We ran r2SCAN ΔSCF on r2SCAN+rVV10 geometries on an O atom (in a molecule with no bond to the surface; bonded to C; accepting 2 H bonds from O) of intact adsorbed benzaldehyde on hydroxylated (0001) surface of α-Al2O3 with a bridging OH density of 15.3 nm⁻² (adsorbate coverage of 0.73 per nm²) (remark: its lab check passed, but had no case like this; less sure, as electrons probably drifted into a level that the hole pulls down) and found that its E_B(O 1s) (adsorbate-free surface E_vac = 0, calibrated to one experimental line) is 536.29 eV, its O 1s relative binding energy (substrate line set to zero) is 2.05 eV and its final-state component of the O 1s CLS (referenced to the substrate line) is -0.09 eV. When an O atom (bonded to H and C, and to Hf of the surface; donating an H bond to O) of intact adsorbed iPrOH on hydroxylated m-HfO2(-111) termination (per nm²: 2.3 terminal OH, 2.3 μ-OH, 2.3 H2O) (adsorbate coverage of 0.76 per nm²) is calculated with r2SCAN ΔSCF on r2SCAN+rVV10 geometries (remark: its lab check passed, but had no case like this), the E_B(O 1s) (adsorbate-free surface E_vac = 0, calibrated to one experimental line) is 538.02 eV, the O 1s relative binding energy (substrate line set to zero) is 3.28 eV, the O 1s XPS shift due to initial-state effects, measured from the substrate's own peak is 2.04 eV and the final-state component of the O 1s CLS (referenced to the substrate line) is 1.24 eV. We ran PBEsol ΔSCF on r2SCAN+rVV10 geometries on a surface O atom (bonded to 3 Zr, and to Si of the adsorbate; 0.8 Å below the adsorbate-free surface's top heavy atom) beside intact adsorbed Si(nPr)(OMe)3 on hydroxyl-covered monoclinic ZrO2(-111) with a bridging OH density of 4.5 × 10¹⁴ cm⁻² (adsorbate coverage of 0.75 per nm²) (remark: its lab check passed, but had no case like this; a bond of the surface opens) and found that its E_B(O 1s) (adsorbate-free surface E_vac = 0, calibrated to one experimental line) is 535.74 eV and its O 1s relative binding energy (substrate line set to zero) is 0.91 eV. We ran r2SCAN ΔSCF on r2SCAN+rVV10 geometries on a surface O atom (bonded to H and 2 Ti; level with the adsorbate-free surface's top heavy atom) beside reacted hexafluoroacetylacetone (enol) (split into C5HF6O2 (on Ti) and H (on O)) on bare rutile TiO2(110) (coverage 0.87 per nm²) (remark: its lab check passed, but had no case like this; other products may be lower) and found that its E_B(O 1s) (adsorbate-free surface E_vac = 0, calibrated to one experimental line) is 537.29 eV, its O 1s relative binding energy (substrate line set to zero) is 1.23 eV, its O 1s XPS shift due to initial-state effects, measured from the substrate's own peak is -0.01 eV and its final-state component of the O 1s CLS (referenced to the substrate line) is 1.24 eV.